Calculated properties

compound; symmetry; system; theory; calculated energy band gap [eV]
HgZnSTe; I212121; +1.5% uniaxial strain along [001], other dimensions held; PBEsol; 0.22
Sc₂AlN₃; #164; -0.5% biaxial strain in the (0001) plane; TASK; 1.16
Mg₃Pd₃In; #166; -; HISS; 0.00
Cs₂Pd₃Se₄; #69; on the lattice of Cs2Ni3Se4; r2SCAN50; 3.80
Y₂Zn₆Ga; #164; -; HISS; 0.00
AlB₂PAs₂; #44; -; evGW0@r2SCAN; 1.33
HfNb₂Mo₃; #38; -; HSE06; 0.00
Mg3GeN; Pm-3m; -; HSE06; 0.00
Ru2CuAl9; P-3m1; -; r2SCAN; 0.00
CsOsF₆; #148; +3% uniaxial strain along [1-100]; HSE06; 3.70
Li₂AgAsS₄; #121; +1.5% biaxial strain in the (100) plane; HSE06; 2.56
Ca₂Y₂AgAuTe₆; #38; -2% biaxial strain in the (001) plane; HSEsol; 1.13
CuSnS3; R-3; -; HSE06+D3(BJ); 0.00
Sr₆Ca₂N₄Se; #160; -; PBEsol; 0.28
Sc₂RuIr; #123; on the lattice of Sc2RuNi; r2SCAN; 0.00
Cs₄TlBr₅; #79; +1% biaxial strain in the (001) plane, other dimensions held; HSE06; 4.87
ScInTe3; P21/m; -; DD-r2SCANH; 1.44
KBaP; #216; -; PBEsol; 1.10
cubic spinel CdIn₂O₄; -; -2.4% biaxial strain in the (111) plane; LDA; 0.97
Sr3NbSn2O9; P-3m1; on the lattice of Ba3NbSn2O9; HISS; 0.00
WMnRuAl; #216; -; HSE06; 0.00
Cu₂CdGeTe₄; #121; -; GW (G0W0 from HSE06); 0.60
MgCd3SeTe3; C2; on the lattice of MgMn3SeTe3; LC-ωPBE; 6.46
Hf₂TiPt₉; #164; -2.25% biaxial strain in the (0001) plane, other dimensions held; HSE06; 0.00